{"compound": "InGaZnO4 with an amorphous structure", "system": "O atom (neighbours Ga at 1.87 Å (which has 4 O), Zn at 1.88 Å (4 O), Zn at 1.92 Å (3 O); 2.94 Å from the defect) at an O vacancy (charge +1; the missing O was bonded to 3 In and 1 Zn; nearest metals In at 1.8 Å, Zn at 1.9 Å, In at 2.5 Å, In at 2.6 Å and Ga at 3.5 Å)", "method": "LAK on r²SCAN geometries", "remark": "a learned potential made the glass; this form is never the stable one in HSE06", "net s spin on the atom (in its PAW sphere) [electrons]": 0.006, "net p spin on the atom (in its PAW sphere) [electrons]": 0.055}